PET-MAD-S 1.6 (machine-learned potential) run on LaRuSn [#129] finished: V/N = 25.1 Å^3/atom